Calculated properties

| Compound | Space group | Theory | Remark | Theoretical band gap [eV] |
|---|---|---|---|---|
| V3Na5Cl12 | No. 189 | HSE06 | - | 0.00 |
| CaCs2P2O6 | No. 166 | HSE06 | - | 6.61 |
| Na3Np2VSe6 | C2/m | r2SCAN | - | 0.00 |
| InTbNa2Cl6 | No. 146 | HSE06 | 4f levels left out | 4.60 |
| Mg4KSb3 | No. 123 | HSE06 | - | 1.16 |
| Bi4Au3CuBa2 | No. 115 | r2SCAN+rVV10 | - | 0.00 |
| GaKI2 | No. 8 | HSE06 | - | 2.52 |
| Tl2TeO2F4 | No. 12 | r2SCAN+rVV10 | - | 3.16 |
| Zn5Pd2Y4 | No. 10 | r2SCAN | - | 0.00 |
| MnCu2F8 | No. 121 | HSE06 | - | 0.00 |
| Ge2SiSe6 | No. 15 | HSE06 | - | 1.99 |
| Ag2Ta2P6O21 | No. 176 | HSE06 | - | 3.44 |
| BeHgO2 | No. 122 | HSE06 | - | 1.34 |
| NbSb | No. 63 | r2SCAN | - | 0.00 |
| AuSr2P | No. 166 | HSE06 | - | 0.83 |
| C8H20AgBiI5N | No. 2 | HSE06 | - | 3.49 |